Computed values

As measured, ZrN (B1, Fm-3m) has a formation enthalpy of -365.5 kJ/mol. Calculations on zirconium nitride (space group P63/mmc, no. 194) with DFT (r2SCAN) yield a formation energy of -1.8 eV per atom. Calculations on the (2 0 -1) facet of AlGaTe3 (space group Cc, no. 9) with DFT (r2SCAN) yield a surface energy of 0.4 J/m². Calculations on the (21-31) surface of Y2Cu17 (space group R-3m) with DFT (r2SCAN) yield a surface energy of 1.6 J/m². With DFT (r2SCAN), we obtain for P2TeTh3 (space group P63/mmc, no. 194) a volume of 27 Å³ per atom.